Computed values

| Crystal | Symmetry | Case | experiment | Theory | Result |
|---|---|---|---|---|---|
| B1 RbF | - | - | density 3.74 g/cm³ (rock-salt), a = 5.63 Å (NaCl structure, x-ray diffraction) | DFT-PBE | theoretical density 3.666 g cm⁻³; nearest-neighbor distance averaged over all atoms 2.871 angstrom; unit cell dimension a 5.741 angstrom; average distance from the F site to its 6 nearest neighbors 2.871 angstrom |
| ScGaN₂ | P3m1 | - | - | DFT-PBE | theoretical density 4.482 g cm⁻³; nearest-neighbor distance averaged over all atoms 2.013 angstrom; unit cell dimension a 3.376 angstrom; c 16.06 angstrom; average distance from the Sc site to its 4 nearest neighbors 2.080 angstrom |
| CsCl-type RuSi | Pm-3m | -1% biaxial strain in the (001) plane | unstrained RuSi (β, B2, Pm-3m): density 8.5 g/cm³ | DFT-PBEsol | theoretical density 8.782 g cm⁻³; nearest-neighbor distance averaged over all atoms 2.513 angstrom; minimum distance from Si to its nearest neighbors 2.513 angstrom; maximum distance from Si to its first-shell neighbors 2.513 angstrom; perpendicular strain ε_⊥ along the (001) normal 0.618 % |
| TaBiSn₂O₆ | I4/m | - | - | DFT (LDA) | theoretical density 8.497 g cm⁻³; nearest-neighbor distance averaged over all atoms 2.113 angstrom; unit cell dimension a 5.777 angstrom; c 8.470 angstrom; average distance from the Sn site to its 4 nearest neighbors 2.528 angstrom |
| half-Heusler ErNiSb | F-43m | -1.5% biaxial strain in the (001) plane | - | DFT-PBEsol | theoretical density 9.642 g cm⁻³; nearest-neighbor distance averaged over all atoms 2.689 angstrom; minimum distance from Sb to its nearest neighbors 2.689 angstrom; maximum distance from Sb to its first-shell neighbors 2.689 angstrom; perpendicular strain ε_⊥ along the (001) normal 0.765 % |
| PdSc₂O₃S | P6̄m2 | - | - | DFT-PBEsol | theoretical density 4.581 g cm⁻³; nearest-neighbor distance averaged over all atoms 2.106 angstrom; unit cell dimension a 3.386 angstrom; c 10.09 angstrom; average distance from the Pd site to its 3 nearest neighbors 1.955 angstrom |
| MoTaAs₂Cl₂ | P6̄m2 | - | - | PBE+D3(BJ) | theoretical density 7.459 g cm⁻³; nearest-neighbor distance averaged over all atoms 2.564 angstrom; unit cell dimension a 3.085 angstrom; c 13.44 angstrom; average distance from the As site to its 3 nearest neighbors 2.596 angstrom |
| NiCoPtSi₆ | Imm2 | - | - | DFT (LDA) | theoretical density 6.561 g cm⁻³; nearest-neighbor distance averaged over all atoms 2.316 angstrom; unit cell dimension a 3.827 angstrom; b 5.548 angstrom; c 11.47 angstrom; average distance from the Pt site to its 8 nearest neighbors 2.462 angstrom |
| body-centered cubic Ag | - | - | Ag (Fm-3m): density 10.49 g/cm³ (at STP) | DFT-r2SCAN | theoretical density 10.27 g cm⁻³; nearest-neighbor distance averaged over all atoms 2.830 angstrom; unit cell dimension a 3.268 angstrom; shortest Ag nearest-neighbor distance 2.830 angstrom |
| Na3OI | Pm-3m | -1.2% biaxial strain in the (001) plane | - | DFT-PBE | theoretical density 3.360 g cm⁻³; nearest-neighbor distance averaged over all atoms 2.544 angstrom; minimum distance from Na to its nearest neighbors 2.341 angstrom; maximum distance from Na to its first-shell neighbors 2.389 angstrom; perpendicular strain ε_⊥ along the (001) normal 0.812 % |
| NbSe2 | P63/mmc | - | density 6.3 g/cm³ (2H), a = 3.444, c = 12.552 Å (2Ha-NbS2 type) | PBE+D3(BJ) | theoretical density 6.523 g cm⁻³; nearest-neighbor distance averaged over all atoms 2.595 angstrom; unit cell dimension a 3.424 angstrom; c 12.58 angstrom; average distance from the Nb site to its 6 nearest neighbors 2.595 angstrom |
| TiHfPb₂O₆ | Pmm2 | - | - | DFT-PBE | theoretical density 8.785 g cm⁻³; nearest-neighbor distance averaged over all atoms 2.054 angstrom; unit cell dimension a 4.054 angstrom; b 8.011 angstrom; c 4.288 angstrom; average distance from the Hf site to its 5 nearest neighbors 2.058 angstrom |